First-principles data

AgZnH2 (space group P4/mmm)
functional: DFT (PBEsol)
density of states within about 0.2 eV of the Fermi level: 0.171 states/eV per atom
mean Fermi velocity: 10.40 10⁵ m/s

Pb2ZrTiO6 (PZT 50/50) (space group #25), -0.75% uniaxial strain along [100]
functional: DFT (PBEsol)
longest distance from Zr to its first shell of neighbours: 2.339 Å
mean transverse strain: 0.319 %

Sr3HfRuO7 (space group #107), +1.6% biaxial strain in the (001) plane
functional: DFT (PBE)
lattice constant a: 4.117 Å
lattice constant c: 20.59 Å
density: 6.227 g/cm³
mean distance to the nearest neighbour: 2.166 Å
shortest distance from Sr to its first shell of neighbours: 2.414 Å
longest distance from Sr to its first shell of neighbours: 2.948 Å

NiCo2PtAl2 (space group #115)
functional: SevenNet-0 (machine-learned potential)
remark: doubtful: it relaxed to a cell whose proportions differ from the given one's by over 8%
lowest optical phonon at the zone centre (negative if imaginary): -75.68 cm⁻¹

Heusler LiAg2In (space group #225), -1% uniaxial strain along [111]
functional: DFT (PBE)
density of states within about 0.2 eV of the Fermi level: 0.288 states/eV per atom
mean Fermi velocity: 12.15 10⁵ m/s
energy relative to the unstrained cell: 0.606 meV/atom
uniaxial stress, positive in tension: -1.135 GPa

MgCdWGeO6 (space group #146)
functional: r2SCAN meta-GGA
volume: 12.4 Å³/atom

HfSi2 (hafnium disilicide) (space group #70), on the lattice of TiSi2
functional: LAK
density of states within about 0.2 eV of the Fermi level: 0.250 states/eV per atom

CdO (space group F-43m), -1.5% biaxial strain in the (001) plane
functional: PBEsol0
theoretical band gap: 1.56 eV
lab value: unstrained CdO (Fm-3m): optical gap 2.3 eV